Simulation summary

[DFT (LDA)] BaPbHf2O6 (Fm-3m): electron effective mass = 0.35 m_e
[r2SCAN+rVV10] CoNiSi2 (Pmc21), +1% biaxial strain in the (001) plane: calculated energy gap = 0.00 eV
[SevenNet-0 (machine-learned potential)] Pb2BeSTe2 (I4/mmm): formation energy = -0.14 eV atom⁻¹
[HSE06+D3] C2ZnN2 (I-42d), at 4 GPa: calculated energy gap = 6.72 eV